Within HSE06, the H$_\text{i}$–Mg$_\text{C}$ complex in C (Fd$\bar{3}$m, cubic) (q = +1, S = 1, approx. C3v) (remark: such values missed their lab check; not corrected for spin contamination) is found to have a spin-spin contribution to the zero-field splitting D of 2075 MHz and an unsigned ZFS E value (electron spin dipolar term only) of 0.00 MHz.
Within DD-PBE0 on HSE06 geometries, the Zn$_\text{In}$–N$_\text{O}$ complex in c-In$_{2}$O$_{3}$ (charge state +2, S = 1, In site with 6 O neighbors at 2.19 Å on average, approximate C1 symmetry) (remark: such values missed their lab check; not corrected for spin contamination) is found to have a spin-spin contribution to the zero-field splitting D of 34330 MHz and an unsigned ZFS E value (electron spin dipolar term only) of 364 MHz.
Within PBEsol on HSE06 geometries, N on O's site in ZrSiO4 (I41/amd) (charge +3, spin 1, about C1 symmetry) (remark: such values missed their lab check; this charge is never the stable one; a lower, rearranged state exists; not corrected for spin contamination) is found to have a spin-spin contribution to the zero-field splitting D of 36799 MHz and an unsigned ZFS E value (electron spin dipolar term only) of 209 MHz.
Within HSE06, Ca on Y's site next to N on O's site in cubic Y2O3 (Ia-3) (charge +2, spin 1, on the Y site with 6 O at a mean 2.28 Å, about C1 symmetry) (remark: such values missed their lab check; not corrected for spin contamination) is found to have a spin-spin contribution to the zero-field splitting D of 37546 MHz and an unsigned ZFS E value (electron spin dipolar term only) of 264 MHz.
C on O's site next to Ge on Al's site in α-Al2O3 (R-3c) (charge +1, spin 1, about C1 symmetry) was studied in DD-PBE0 on HSE06 geometries (remark: such values missed their lab check; not corrected for spin contamination), where its spin-spin contribution to the zero-field splitting D equals 22224 MHz and its unsigned ZFS E value (electron spin dipolar term only) equals 215 MHz.
Ga on Si's site next to Mg on Si's site in 4H-SiC (P63mc) (4H polytype, charge -1, spin 1, on the hexagonal site of Si and the quasi-cubic site of Si, about C1 symmetry) was studied in HSE06 (remark: such values missed their lab check; the ground state is unsure; not corrected for spin contamination; D's sign means little), where its spin-spin contribution to the zero-field splitting D equals -1751 MHz and its unsigned ZFS E value (electron spin dipolar term only) equals 505 MHz.